Simulation summary

Compound & System & Functional & Remark & Zn 2p chemical shift in binding energy, referenced to the average of all Zn sites in the defect-free film [eV] \\
\hline
amorphous InZnO_x (In/Zn = 1/3) & Zn atom (with a share of the trapped electrons; neighbours O at 1.88, 1.91 and 1.94 Å; nearest metal Zn at 2.80 Å; 2.42 Å from the defect) at an O vacancy (charge 0; the missing O was bonded to 2 In and 2 Zn; nearest metals Zn at 1.8 Å, In at 2.2 Å, In at 2.2 Å, Zn at 2.4 Å and Zn at 3.1 Å) & r²SCAN ΔSCF & not checked against measurements; a learned potential made the glass; it may ionize in a larger cell & 0.44 \\
amorphous GaZnO_x (Ga/Zn = 1/5) & Zn atom (neighbours O at 1.86, 1.94, 2.19 and 2.26 Å; nearest metal Zn at 2.84 Å; 2.59 Å from the defect) at interstitial H (charge +1; as a hydroxyl; nearest metals Zn at 2.5 Å, Ga at 2.5 Å, Zn at 2.5 Å, Zn at 2.6 Å and Zn at 2.7 Å) & HSE06 ΔSCF on r²SCAN geometries & not checked against measurements; a learned potential made the glass; without the cell's charged background, about 0.2 eV higher per unit of positive charge & 0.77 \\